First-principles data

Q: What does DFT-r2SCAN give for RbFeMoO5(001) (P21)?
A: The surface energy is 0.14 J m⁻².

Q: What does DFT-r2SCAN give for Rh6BeAl5 (P4/mmm)?
A: The modulus of rigidity is 123 GPa and the Young modulus is 311 GPa.

Task: estimate the DFT-PBEsol result for lacunar spinel GaV4S8(100) (F-43m).
Answer: surface energy 0.44 J m⁻²

Task: estimate the DFT-r2SCAN result for Lu3Co2Si3 (Cmcm).
Answer: volume per atom 16.9 Å³ per atom

Q: What does r2SCANh give for Cs3Al2H9 (P63/mmc)?
A: The computed smallest direct band-gap energy E_g,dir is 4.55 eV, the ρ is 3.05 g/cc and the energy relative to competing phases is -21 meV atom⁻¹.

Task: estimate the DFT-r2SCAN result for Ta2RuAu (P4/mmm) (remark: the magnetic order is undecided).
Answer: largest site-resolved magnetic moment 0.46 μ_B, magnetisation μ_0M 0.06 T, Fermi-level spin polarization magnitude 20 % and E(lowest non-FM order) − E(FM) 0.0 meV per magnetic atom

Q: What does DFT-r2SCAN give for Hf3O4H4 (C2/m)?
A: The volume per atom is 8.7 Å³ per atom.

Q: What does DFT-HSE06 give for tetragonal SrTcO3?
A: The computed electronic band gap is 2.52 eV.